Computed values

r2SCAN with HSE06 band edges predicts that N on O's site in alpha-Ga2O3 (R-3c) (remark: such peaks were too low in GaN; this method missed its lab check on levels) has a peak photon energy emitted if electron capture by the 0 charge state is radiative of 1.20 eV.